Computed values

Mo2RhNi (110) (Pmmm, #47), 11.0 Å film
functional: LDA
D(E) averaged from about 0.2 eV below to about 0.2 eV above EF: 1.054 states/eV per atom

Na2SrO2 (11-20) (P-3m1, #164), 9.4 Å film
functional: PBEsol
surface formation energy: 0.88 J/m^2